Simulation summary

At the scalar-relativistic r²SCAN level, an isolated Mn⁰–Br⁰ atom pair (most stable electronic state found, E = 0 for the dissociated atoms) (remark: not checked against measurements) shows an interaction energy (2 Å apart) of -2.519 eV. According to scalar-relativistic CCSD(T), an isolated C⁰–Na⁰ atom pair (most stable electronic state found, E = 0 for the dissociated atoms) (remark: not checked against measurements) has an interaction energy (0.3 Å apart) of 741.0 eV, an interaction energy (0.35 Å apart) of 525.4 eV, an interaction energy (0.4 Å apart) of 376.3 eV, an interaction energy (0.45 Å apart) of 272.6 eV, an interaction energy (0.5 Å apart) of 199.9 eV and an interaction energy (0.6 Å apart) of 111.9 eV. At the scalar-relativistic MP2 level, an isolated F⁰–Ir⁰ atom pair (most stable electronic state found, E = 0 for the dissociated atoms) (remark: not checked against measurements; lacks spin-orbit coupling, which matters here) shows an interaction energy (1.4 Å apart) of 1.747 eV, an interaction energy (1.5 Å apart) of -1.372 eV and an interaction energy (1.6 Å apart) of -2.876 eV. At the scalar-relativistic Hartree-Fock level, an isolated Se⁰–I⁰ atom pair (most stable electronic state found, E = 0 for the dissociated atoms) (remark: not checked against measurements) shows an interaction energy (0.3 Å apart) of 10612.0 eV, an interaction energy (0.35 Å apart) of 7228.7 eV, an interaction energy (0.4 Å apart) of 5058.3 eV, an interaction energy (0.45 Å apart) of 3566.4 eV, an interaction energy (0.5 Å apart) of 2598.9 eV and an interaction energy (0.6 Å apart) of 1487.0 eV. According to scalar-relativistic PBE0, an isolated Si⁰–Ga⁰ atom pair (most stable electronic state found, E = 0 for the dissociated atoms) (remark: not checked against measurements) has an interaction energy (0.2 Å apart) of 8274.4 eV, an interaction energy (0.25 Å apart) of 5184.4 eV, an interaction energy (0.3 Å apart) of 3388.3 eV, an interaction energy (0.35 Å apart) of 2283.8 eV, an interaction energy (0.4 Å apart) of 1590.0 eV and an interaction energy (0.45 Å apart) of 1145.8 eV. At the scalar-relativistic PBE0 level, an isolated pair of neutral C and Cu atoms (lowest electronic state found, relative to the separate atoms) (remark: not checked against measurements) shows an interaction energy (0.9 Å apart) of 33.92 eV, an interaction energy (1 Å apart) of 19.73 eV, an interaction energy (1.1 Å apart) of 10.92 eV, an interaction energy (1.2 Å apart) of 5.370 eV, an interaction energy (1.3 Å apart) of 1.905 eV and an interaction energy (1.4 Å apart) of -0.194 eV. At the scalar-relativistic MP2 level, an isolated pair of neutral Ar and Rb atoms (lowest electronic state found, relative to the separate atoms) (remark: not checked against measurements) shows an interaction energy (0.9 Å apart) of 207.4 eV, an interaction energy (1 Å apart) of 141.0 eV, an interaction energy (1.1 Å apart) of 97.55 eV, an interaction energy (1.2 Å apart) of 69.55 eV, an interaction energy (1.3 Å apart) of 50.72 eV and an interaction energy (1.4 Å apart) of 37.56 eV. At the scalar-relativistic LDA level, an isolated Fe⁰–Pt⁰ atom pair (most stable electronic state found, E = 0 for the dissociated atoms) (remark: not checked against measurements; lacks spin-orbit coupling, which matters here) shows an interaction energy (1.6 Å apart) of 2.270 eV, an interaction energy (1.8 Å apart) of -3.083 eV and an interaction energy (2 Å apart) of -4.801 eV.